Simulation summary

When a C atom (in a molecule with no bond to the surface; bonded to 3 H and N; one of 2 alike) of intact adsorbed HNMe2 on α-cristobalite SiO2(101) with 4.9 single silanols per nm² (coverage 0.61 per nm²) is calculated with PBEsol ΔSCF on r2SCAN+rVV10 geometries (remark: its lab check passed, but had no case like this), the C 1s core-level binding energy (CLBE, from the surface's pre-adsorption vacuum level, aligned to one measured peak) is 291.28 eV.

We ran r2SCAN ΔSCF on an In atom (with a share of the trapped electrons; neighbours O at 2.09, 2.09 and 2.15 Å; nearest metal Ga at 2.62 Å; 3.93 Å from the defect) at interstitial H (charge -1; as a hydroxyl; nearest metals Ga at 2.2 Å, In at 2.5 Å, Zn at 2.6 Å, Ga at 2.7 Å and Ga at 2.8 Å) in amorphous InGaZnO4 quenched at 3 K/ps (remark: not checked against measurements; a learned potential made the glass; it may ionize in a larger cell; metals trap two of the electrons, and in HSE06 such forms are almost never as stable as charge +1; includes a lasting rearrangement of the glass; without the cell's charged background, about 0.2 eV higher per unit of positive charge) and found that its core-electron binding energy shift ΔCEBE of In 3d from the In mean in the defect-free film is -0.69 eV.